Computed values

HSE06 on r2SCAN geometries predicts that an O atom (neighbours Ga at 1.90 Å (which has 3 O), Zn at 1.97 Å (4 O), Zn at 2.09 Å (5 O), Zn at 2.20 Å (4 O); 2.43 Å from the defect) at an O vacancy with one H 2.3 Å away (charge 0; as H on metal; the missing O was bonded to 1 Ga and 2 Zn; the metals nearest to the vacant site are Ga at 1.7 Å, Zn at 1.8 Å, Zn at 2.2 Å, Zn at 2.6 Å and Ga at 3.2 Å) in amorphous In-Ga-Zn oxide (In:Ga:Zn = 1:3:6) (remark: not checked against measurements; a learned potential made the glass; this form is never the stable one in HSE06) has a ¹⁷O Fermi contact term of -3.6 MHz, a ¹⁷O hyperfine coupling Axx (smallest-magnitude principal value) of 3.2 MHz, a ¹⁷O HFC tensor principal value of intermediate magnitude of 3.3 MHz and an oxygen-17 principal hyperfine parameter A of largest magnitude of -17.1 MHz.
r2SCAN+rVV10 predicts that a gain peak (mostly the antisymmetric deformation of CH3 bonded to Si; the 2nd highest in wavenumber of 3 such) in the infrared difference spectrum (after less before, reacting groups only, field normal to the surface, 20 cm-1 line width) of the step SiMe3Cl → SiMe3* + Cl* on clean (0001) face of α-phase Al2O3 (1.4 nm² supercell) (remark: such values missed their lab check in r2SCAN+rVV10; other bonds also changed, which the equation doesn't show; the product may have lower forms) has a vibrational frequency in the harmonic approximation of 1452 cm-1.
PBEsol ΔSCF on r2SCAN+rVV10 geometries predicts that a surface Ru atom (bonded to 2 H and 9 Ru; level with the adsorbate-free surface's top heavy atom; one of 3 alike) beside reacted Hf(NEtMe)4 (turned into C12H33HfN4 (with H from the slab, with no bond to the surface)) on 1 ML H(fcc)/Ru(0001) (areal coverage of 0.63 per square nanometer) (remark: its lab check passed, but had no case like this; other products may be lower) has a Ru 3d5/2 core-level binding energy (CLBE, Fermi-level reference, aligned to one measured peak) of 279.73 eV and a Ru 3d5/2 binding energy shift relative to the substrate peak of -0.26 eV.
TASK gives interstitial H near SiO2 on the (0001)/(000-1) faces of 4H-SiC, model 3 (1.7 Å into the 4H-SiC from interface 1, the Si face, (0001), of 4H-SiC against SiO2, bonded to 1 C at charge +1, bonded to 3 Si at charge -1) (remark: one site in one model; the same calculation in HSE06 missed its lab check) an E(+1/-1) − EV in terms of the 4H-SiC valence band edge of 1.70 eV.
CCSD(T) with measured sublimation enthalpies predicts that the reaction W(CO)6(g) + 18/5 CH3CH(CH3)OH(g) → W(s) + 24/5 CH3C(CH3)O(g) + 12/5 CO2(g) has a 298 K reaction enthalpy of -0.45 eV.
r²SCAN gives an O atom (bonded to 2 In and 1 Ga; 2.60 Å from the defect) at an O vacancy holding two H (charge +2; as one H on metal and a hydroxyl; the missing O was bonded to 3 In and 1 Zn; nearest metals In at 2.0 Å, Zn at 2.3 Å, In at 2.4 Å, In at 2.8 Å and Zn at 2.8 Å) in amorphous In-Ga-Zn oxide (In:Ga:Zn = 2:1:3) (remark: such values missed their lab check; a learned potential made the glass) a ¹⁷O C_Q of 4.39 MHz and an EFG asymmetry parameter η of 0.37.
ωB97M-V//ωB97X-D3(BJ) predicts that gaseous Pt(CO)3(py) (name: tricarbonyl(pyridine)platinum) (remark: not checked against measurements) has a VIE of 8.08 eV, an adiabatic ionisation potential (AIP) of 7.00 eV, an adiabatic electron affinity for forming the anion as weakly bound fragments of 1.15 eV and a vertical detachment energy of the anion (weakly bound fragments) of 1.59 eV.
harmonic transition-state theory on optB88-vdW//rev-vdW-DF2 predicts that the step in which adsorbed Hf(NH)Br4 and adsorbed H react to give adsorbed Hf(NH)Br3 and adsorbed HBr on Hf/N-terminated HfN(100) (remark: the same calculation in rev-vdW-DF2 missed its lab check on barriers; a much lower path may exist; the path's real top is probably higher; only an estimate, as no saddle converged; a reactant or product has no intact minimum) has a log10(kf/s⁻¹) at 200 °C, per site at unit coverages of -12.4, a log10(kf/s⁻¹) at 300 °C, per site at unit coverages of -7.9 and a log10(kf/s⁻¹) at 400 °C, per site at unit coverages of -4.8.
HSE06 ΔSCF on r2SCAN+rVV10 geometries predicts that a C atom (in C2H5O; bonded to 3 H and C) of reacted Si(OEt)4 (split into C6H15O3Si (on Hf and O) and C2H5O (on Hf)) on clean m-HfO2(001) (areal coverage of 0.95 per square nanometer) (remark: not checked against measurements; the surface is metastable, as it has a lower form; other products may be lower) has a core-level C 1s binding-energy shift relative to C bonded to 3 H and C in gaseous Si(OEt)4 of 0.10 eV.
r2SCAN+rVV10 gives the etch step (*O)3SiF + CF3(g) → (*O)2SiF(CF3) + *O• (CF3• breaking the Si-O back bond, from the Si side) on α-cristobalite SiO2(101) with 4.9 F per nm² (1.63 nm² cell) (remark: this method missed its lab check on barriers; a lower path may exist; semilocal DFT tends to lower or remove radicals' barriers) an E_act (adsorbed reactants → TS) of 2.57 eV, a barrier height relative to the separated reactants of 2.36 eV, a reverse activation energy of 0.15 eV and an overall energy barrier (largest rise from any state to a later one) of 2.57 eV.
HISS gives near-interface Ga_Hf in an a-HfO2/a-In3GaZn2O8 stack (1.9 Å into the amorphous HfO2 from interface 1, at a site bonded to 8 O, Fermi level at the VBM of amorphous In3GaZn2O8, against α-Ga and hcp Hf) (remark: one site in one model; a hybrid's energy for a metal is a doubtful reference; not checked against measurements) a defect formation energy in charge state 0 of 7.81 eV and a defect formation energy in charge state -1 of 9.06 eV.
ωB97M-V/C-PCM//B3LYP-D4 predicts that neutral aqueous hydrolysis of Si(OH)2F–OSi(OH)3 (a cluster mimicking SiO2) at the Si–O bond (1 extra explicit H2O, pure water, associative mechanism) (remark: this method missed its lab check) has a relative Gibbs energy of the pre-reactive complex (25 °C, separated reactants as zero) of 4.1 kJ mol⁻¹, a ΔG‡(TS1) vs. separated reactants (Si–O formation, 25 °C) of 38.4 kJ mol⁻¹, a ΔG for forming the first intermediate, an adduct, from the separate reactants at 25 °C of 37.4 kJ mol⁻¹, a G(TS2, 2 H transfers) − G(separated reactants) at 25 °C of 79.5 kJ mol⁻¹, a Gibbs free energy of the second intermediate (adduct) relative to the separated reactants at 25 °C of 50.6 kJ mol⁻¹ and a relative Gibbs energy of the post-reaction complex (25 °C, separated reactants as zero) of 24.5 kJ mol⁻¹.
r²SCAN predicts that an O atom (bonded to 1 In and 2 Ga; 2.91 Å from the defect) at interstitial H (charge -1; as a hydroxyl; nearest metals Ga at 2.5 Å, Ga at 2.6 Å, In at 2.8 Å, In at 3.0 Å and In at 3.1 Å) in amorphous In-Ga-O with In:Ga = 1:2 (remark: such values missed their lab check; a learned potential made the glass; metals trap two of the electrons, and in HSE06 such forms are almost never as stable as charge +1; includes a lasting rearrangement of the glass) has a ¹⁷O C_Q of 5.56 MHz and an EFG asymmetry parameter η of 0.80.
PBEsol + non-self-consistent spin-orbit coupling on rescaled r2SCAN geometries predicts that a free-standing 0.43 nm diameter [110] nanowire of Mo3Si (space group Pm-3n) (7 atoms per repeat, as Mo5Si2, 300 K, current along the wire) (remark: not checked against measurements; functionals differ widely on its moments; gapped, so only thermal carriers conduct and the value is very unsure) has a Sharvin conductance of 0.0001 G₀, a Sharvin conductance per unit cross section GSh/A of 0.000 ×10¹⁵ S/m², an area-normalized ballistic conductance relative to bulk of 0.000 and a conductivity relative to bulk at the same constant relaxation time of 0.000.
RPBE gives Mn substitution for Al at the Al-terminated θ-CuAl2(001) ∥ N-terminated WC-type TaN(0001) CSL interface (one impurity atom per 1.08 nm², near-coincidence match of 3:15 surface cells, in-plane rotation 15°, misfit accommodated by straining TaN 0.1% and -3.7%) (remark: not checked against measurements; an idealized interface, with no sites tried inside the TaN) an E_seg at the most stable segregation site, relative to a substitutional site in bulk CuAl2 (negative if bound) of -0.70 eV.
HSE gives Fe on Ga's site next to N on O's site in β-Ga2O3 (space group C2/m) (charge +1, spin 5/2, on the Ga site with 6 O at a mean 2.00 Å and the O site with 3 Ga at a mean 1.87 Å, about Cs symmetry, nucleus: O with 2 Ga at 1.83 to 1.95 Å and 1 Fe at 1.94 Å, 1.94 Å from the atom with the most spin, mean of 2 alike) a ¹⁷O isotropic hyperfine coupling constant of -13.7 MHz, a ¹⁷O anisotropic HFCC A_aniso (A∥ = A_iso + 2A_aniso) of -2.08 MHz, a ¹⁷O nuclear quadrupole coupling e²Qq/h of 4.05 MHz, an EFG asymmetry parameter η of 0.64, a N↑ − N↓ in the atom's Voronoi cell of 0.145 electrons and a s contribution to the site's PAW-sphere spin magnetisation of 0.008 electrons.
r2SCAN+rVV10 predicts that a loss peak (mostly the bend of NH bonded to Hf and Si) in the infrared difference spectrum (after less before, reacting groups only, field normal to the surface, 20 cm-1 line width) of the step N-Hf(NH2)(NEtMe)2* + NH3 → N-Hf(NH2)2(NEtMe)* + HNEtMe (earlier: Hf(NEtMe)4 binds at N-H and loses NEtMe as HNEtMe, then NH3 replaces the grafted group's NEtMe with NH2, releasing HNEtMe) on β-Si3N4(0001) with 6.0 NH2 and 6.0 NH per nm² (1.5 nm² cell) (remark: such values missed their lab check in r2SCAN+rVV10; the product may have lower forms) has a vibrational frequency in the harmonic approximation of 971 cm-1.
r2SCAN+rVV10 predicts that a zero-bias MIM junction of FE Hf0.5Zr0.5O2(111) (Pca2_1) with Ru(0001) on both sides (film of 6 cation layers, cation-ordered alloy, lattice-matched hcp Ru, sharp interfaces and one domain, cubic fluorite as the P = 0 reference, first metal plane of the top electrode made of Pt, P down, away from the top interface) (remark: not checked against measurements) has a zero-field OOP polarization of the mid-film geometry (ref. cubic fluorite) of 29.2 μC/cm², a D (mid-film) of 28.3 μC/cm², an out-of-plane lattice strain in the center of the film relative to bulk under the same in-plane strain of 0.0 % and a mean out-of-plane polar shift between the cation and anion sublattices in the bulk of 0.17 Å.
r2SCAN with HSE06 band edges predicts that Sc on Sn's site in Zn2SnO4 (space group P4122) (in the growth that favours it most, with chemical potentials relative to the elements of -8.01 eV for Sc and -3.41 eV for Sn) (remark: not checked against measurements) has a formation energy at the VBM for charge state +1 of 1.41 eV, a formation energy at the VBM for charge state -1 of 2.94 eV and a defect formation energy E^f for a mid-gap Fermi level of 1.31 eV.
HSE06 on r2SCAN geometries gives an O atom (neighbours Ga at 1.84 Å (which has 4 O), Ga at 1.86 Å (5 O), Zn at 1.95 Å (3 O); 3.84 Å from the defect) at an O vacancy holding one H (charge 0; as H on metal; the missing O was bonded to 1 Ga and 2 Zn; nearest metals Ga at 1.7 Å, Zn at 2.0 Å, Zn at 2.1 Å, Ga at 2.9 Å and Zn at 3.3 Å) in amorphous Ga-Zn-O with Ga:Zn = 1:1 (remark: a learned potential made the glass; it may ionize in a larger cell; this form is never the stable one in HSE06) an atomic s spin population ρs in the PAW sphere of 0.005 electrons and a p-orbital spin population in the atom's PAW sphere of 0.029 electrons.
r2SCAN+rVV10//rev-vdW-DF2 predicts that the loss of one F atom from adsorbed SiClF3 to the Si/Ti-terminated Ti5Si3(0001) surface, leaving SiClF2* and F* (remark: not checked against measurements; run without spin, with rev-vdW-DF2's change with spin added; the program warned about an electronic state) has a reaction energy with each species adsorbed separately of -1.42 eV.
r²SCAN gives B on Ge's site next to S on Ge's site in diamond-cubic Ge (space group Fd-3m) (at the measured lattice, charge +1) a mean Bader charge on 3 Ge atoms at 2.8 Å from the defect centre of 0.11 e, a mean Bader charge on 3 Ge atoms at 3.3 Å from the defect centre of 0.25 e, a mean Bader charge on 5 Ge atoms at 4.0 Å from the defect centre of 0.01 e, a mean Bader charge on 5 Ge atoms at 4.2 Å from the defect centre of 0.00 e and a mean Bader charge on 3 Ge atoms at 4.9 Å from the defect centre of 0.00 e.
r2SCAN+rVV10 gives a Sb adatom on Zn(0001) a distance to the closest Zn atom at the energetically most favorable site of 2.62 Å, an adatom height at the lowest-energy site, relative to the outermost atom of the clean surface of 2.11 Å, a Bader charge at the lowest-energy site of -0.27 e and an absolute Hirshfeld spin moment of the adatom at its most stable site of 0.00 μB.
r²SCAN predicts that a (0001)-oriented hexagonal beryllium monoxide surface (space group P6_3mc) (wurtzite (B4), asymmetric 21.9 Å slab, 1×1 cell, relaxed, cut between atomic planes spaced 1.65 Å, Be and O terminations on opposite faces) (remark: may depend on the slab's thickness) has an E_vac − EF (on the side cut with Be outermost) of 4.30 eV and an E_vac − EF (on the side cut with O outermost) of 7.76 eV.
r²SCAN predicts that tetragonal niobium trialuminide (space group I4/mmm) (tI8 D0₂₂, stretched along [111] under uniaxial stress) has a lateral strain ε_lat parallel to [1-10] at 1% axial extension of -0.1 %, a lateral strain ε_lat parallel to [1-10] at 2.5% axial extension of -0.3 %, a lateral strain ε_lat parallel to [1-10] at 5% axial extension of -0.5 %, a lateral strain ε_lat parallel to [1-10] at 7.5% axial extension of -0.6 %, a lateral strain ε_lat parallel to [1-10] at 10% axial extension of -0.7 % and a lateral strain ε_lat parallel to [1-10] at 12.5% axial extension of -0.9 %.
r2SCAN+rVV10 on rescaled r2SCAN geometries predicts that H diffusing interstitially in tetragonal Ta4N5 (space group I4/m) (remark: not checked against measurements) has a classical energy barrier to three-dimensional migration (no ZPE) of 2.07 eV and an Em for 3D diffusion (incl. r2SCAN ZPE) of 1.99 eV.
transition-state theory with Eckart tunneling on PW6B95-D3(BJ)//ωB97X-D3(BJ) gives the vapor-phase exchange reaction [Rh(acac)(cod)] + SiCl4 → [Rh(cod)Cl] + SiCl3OC(CH3)(CHC(CH3)(O)) (acac: acetylacetonate, cod: 1,5-cyclooctadiene) (remark: not checked against measurements) a log₁₀ of the second-order rate constant (cm³ molecule⁻¹ s⁻¹) in the infinite-pressure limit at 100 °C of -21.8, a log₁₀ of the second-order rate constant (cm³ molecule⁻¹ s⁻¹) in the infinite-pressure limit at 200 °C of -20.5, a log₁₀ of the second-order rate constant (cm³ molecule⁻¹ s⁻¹) in the infinite-pressure limit at 300 °C of -19.7 and a log₁₀ of the second-order rate constant (cm³ molecule⁻¹ s⁻¹) in the infinite-pressure limit at 400 °C of -19.1.
r²SCAN predicts that a Ru substitutional on Ga (RuGa) in cubic GaAl3P4 (space group P-43m) (alloy with ordered site occupancies) has a nearest-neighbour Ru–P distance, charge state +1 of 2.29 Å, an off-center distance of the Ru dopant, charge state +1 of 0.01 Å, a nearest-neighbour Ru–P distance, charge state 0 of 2.31 Å, an off-center distance of the Ru dopant, charge state 0 of 0.08 Å, a nearest-neighbour Ru–P distance, charge state -1 of 2.33 Å and an off-center distance of the Ru dopant, charge state -1 of 0.00 Å.
r²SCAN gives F interstitial in amorphous In-Zn-O (In:Zn = 2:1) (charge -1, F as fluoride, bonded to Zn (1.91 Å), Zn (2.22 Å), In (2.37 Å)) (remark: a learned potential made the glass) a highest harmonic wavenumber of the defect with the host atoms frozen of 418 cm-1 and a q_Bader of that F of -0.79 e.
GGA-PBEsol predicts that a (110) superlattice of perovskite BaTiO3 and BaZrO3 (2 and 2 cation planes in turn, stress-free, space group Pma2, pseudocubic axes a ≤ b) (remark: the same calculation in r2SCAN+rVV10 missed its lab check; the cell is polar, so this may be a frozen ferroelectric's response) has a wavenumber of the soft transverse optical phonon polarised along a of 94 cm-1, a b-axis soft-mode frequency of 94 cm-1, a c-axis soft-mode frequency of 126 cm-1, a relative weight of the soft mode in the phonon part of the permittivity (E ∥ a) of 0.15, a fraction of the b-axis ionic permittivity due to the soft mode of 0.15 and a soft-mode fraction of the ionic dielectric tensor component ε_ion,cc of 0.41.
r2SCAN+rVV10 predicts that a single W adatom on two layers of pseudomorphic Ru on Pt(111) (remark: the added element's arrangement is assumed) has a nearest-neighbor Ru distance at the saddle point of the minimum-barrier hop of 2.30 Å, a Δz from the clean surface's topmost atom, at the saddle point of the hop with the lowest activation energy of 1.55 Å, a Bader partial charge at the lowest-barrier hop's transition state of 0.51 e and a Hirshfeld spin moment (absolute value) of the diffusing adatom at the top of the lowest hopping barrier of 0.00 μB.
r2SCAN ΔSCF on r2SCAN+rVV10 geometries gives a C atom (in CH3; bonded to 3 H, and to 3 Ta of the surface) of reacted AlMe3 (split into C2H5Al (on Ta), H (on Ta) and CH3 (on Ta)) on adsorbate-free Ta (110) facet (areal coverage of 0.81 per square nanometer) (remark: not checked against measurements; other products may be lower) a ΔBE(C 1s) vs. C bonded to 3 H and Al in AlMe3(g) (adsorbate-free surface work function added) of -0.46 eV, an initial-state part of the C 1s shift (relative to C bonded to 3 H and Al in gaseous AlMe3, after adding the adsorbate-free surface's work function) of 2.73 eV and a final-state (screening) part of the C 1s shift (relative to C bonded to 3 H and Al in gaseous AlMe3, after adding the adsorbate-free surface's work function) of -3.19 eV.